Computed values

formula	space group	case	theory	result
SrHfRu₂Ge₂	Pmn2₁, no. 31	+2% uniaxial strain along [010], other dimensions held	DFT-PBE	average distance from each atom to its closest neighbor 2.622 angstrom; minimum first-shell coordination distance d_min of Ru 2.501 angstrom; first-shell Ru bond distance (max.) 3.201 angstrom
VNbCSi	R3m, no. 160	on the lattice of TiNbCSi	DFT-PBE	average distance from each atom to its closest neighbor 2.263 angstrom; average of the 3 shortest interatomic distances from the V site 2.052 angstrom
RbLaRu2O6	P4/mmm	on the lattice of KLaRu2O6	DFT-PBE	average distance from each atom to its closest neighbor 2.116 angstrom; average of the 12 shortest interatomic distances from the Rb site 2.911 angstrom
TiWO₅	Pmc2₁, no. 26	+1.5% shear strain between [001] and [010]	DFT-PBEsol	average distance from each atom to its closest neighbor 1.790 angstrom; minimum first-shell coordination distance d_min of W 1.720 angstrom; first-shell W bond distance (max.) 1.881 angstrom
LaCeH₆	R3̄m, no. 166	-3.6% biaxial strain in the (11-20) plane, other dimensions held	DFT-PBEsol	average distance from each atom to its closest neighbor 2.223 angstrom; minimum first-shell coordination distance d_min of H 2.189 angstrom; first-shell H bond distance (max.) 2.710 angstrom
ReSTe	-	sheet	DFT-PBE	average distance from each atom to its closest neighbor 2.513 angstrom; thickness between the outermost atoms 3.525 angstrom; a 3.252 angstrom; average of the 3 shortest interatomic distances from the Re site 2.367 angstrom
TiO₂	Pa3̄, no. 205	on the lattice of SnO2	DFT-PBEsol	average distance from each atom to its closest neighbor 2.089 angstrom; average of the 6 shortest interatomic distances from the Ti site 2.089 angstrom
Hg₂WO₄	-	two-dimensional crystal	DFT-PBE	average distance from each atom to its closest neighbor 1.929 angstrom; thickness between the outermost atoms 4.458 angstrom; a 4.943 angstrom; b-axis lattice constant 7.614 angstrom; average of the 4 shortest interatomic distances from the W site 1.857 angstrom
CdZnSn₂O₆	R3, no. 146	-2.4% biaxial strain in the (0001) plane, other dimensions held	DFT-PBE	average distance from each atom to its closest neighbor 2.058 angstrom; minimum first-shell coordination distance d_min of Zn 2.048 angstrom; first-shell Zn bond distance (max.) 2.048 angstrom
Mg₃SSeTe	P3m1, no. 156	+1% uniaxial strain along [11-20], other dimensions held	DFT-PBE	average distance from each atom to its closest neighbor 2.572 angstrom; minimum first-shell coordination distance d_min of Te 2.736 angstrom; first-shell Te bond distance (max.) 2.812 angstrom
GaAl4As5	R3m	on the lattice of GaAl4P5	DFT-PBEsol	average distance from each atom to its closest neighbor 2.365 angstrom; average of the 4 shortest interatomic distances from the As site 2.366 angstrom
Ba₃HfTi₂O₉	Pmm2, no. 25	+2.4% biaxial strain in the (100) plane, other dimensions held	DFT-PBE	average distance from each atom to its closest neighbor 2.142 angstrom; minimum first-shell coordination distance d_min of Ba 2.831 angstrom; first-shell Ba bond distance (max.) 3.123 angstrom